Calculated properties

With r2SCAN ΔSCF on r2SCAN+rVV10 geometries, we obtain for a surface O atom (bonded to 2 H and Zn; donating 2 H bonds to O; 0.6 Å above the adsorbate-free surface's top heavy atom) beside intact adsorbed HfCl4 on hydroxylated wurtzite ZnO(0001) surface with 5.6 OH per nm² in bridge sites (coverage 0.92 per nm²) (remark: its lab check passed, but had no case like this; the slab has an unscreened polarization field; a bond of the surface opens) a ΔBE_final(O 1s) vs. substrate peak of 1.73 eV.
Calculations on an O atom (bonded to 3 Hf at 2.00 to 2.29 Å; 2.4 Å from the defect's centre; 1.7 Å into the amorphous HfO2 from the interface) at interstitial H (charge -1; 0.4 Å into the amorphous SiO2 from the interface) in a stack of amorphous HfO₂/amorphous SiO₂ heterostructure with PBEsol ΔSCF on HSE06 geometries (remark: atoms' shifts narrowly missed their lab check; one small model of the interface; includes a wider rearrangement of the stack) yield a final-state relaxation component of the oxygen 1s photoemission shift from the average line inside the amorphous HfO₂ before the defect is introduced of -0.03 eV.